Simulation summary

## NbMoN₂ (niobium molybdenum nitride) [P6̄m2, No. 187], (112̄0) surface plane, 5.8 Å thick layer
DFT (PBEsol) results
surface energy per unit area: 2.55 J m⁻²

## ScVNO [R3m], (11-20) surface, 7.5 Å film
DFT (PBEsol) results
remark: doubtful
density of electronic states g(E) within roughly 0.2 eV on either side of the Fermi level: 0.688 states/eV per atom

## GeSi₂O₆ [C2, No. 5]
HSE06@PBE results
computed maximum bandgap in the neighbourhood of the Fermi energy: 6.689 eV
computed HOMO-LUMO gap: 6.689 eV

## ZrTiS₄ (zirconium titanium sulfide) [P2₁/m, No. 11], (0 1 0) surface plane, 3.7 Å thick layer
DFT (PBE) results
remark: doubtful: it includes the strain energy of another functional's geometry
surface energy per unit area: 0.16 J m⁻²

## MgZn₄S₅ (magnesium zinc sulfide), (112̄0) thin film, thickness: approx. 8 Å, indexing: ordered cell, substitution: Se for outermost S
revPBE results
ionization potential (IP): 5.94 eV

## L12 LaSn3 [Pm-3m], (111) surface, 13.7 Å film
DFT (PBEsol) results
mean NN distance: 3.268 Å
slab thickness between the outermost nuclei: 10.99 Å
min. internuclear distance: 3.227 Å

## HfZrO₄ (hafnium zirconium oxide) [Pmmn, No. 59]
DFT (PBEsol) results
computed E_g: 4.17 eV

## W₂MoSi₆ (tungsten molybdenum silicide) [Fmmm, No. 69], (0 0 1) surface plane, 13.6 Å thick layer
SevenNet-0 (machine-learned potential) results
surface energy per unit area: 1.29 J m⁻²

## VTaC2, (11-20) film, about 9 Å thick ({110} on the underlying cubic axes)
DFT (PBEsol) results
density of electronic states g(E) within roughly 0.2 eV on either side of the Fermi level: 0.476 states/eV per atom

## Ir, (111) film, about 11 Å thick, with Ru for the outermost Ir
DFT (PBEsol) results
workfunction: 5.24 eV

## intermetallic Ni₃Sn₄(0 0 1) surface [C2/m, No. 12], 15.0 Å thick layer
DFT (r2SCAN) results
surface energy per unit area: 0.99 J m⁻²

## Mg₂CdZnO₄ (magnesium cadmium zinc oxide) [P4/mmm, No. 123], chlorine incorporated on the oxygen sublattice (ClO) (next to 2 Cd and 4 Mg), 1 out of 16
DFT (PBEsol) results
substitutional energy: 3.94 eV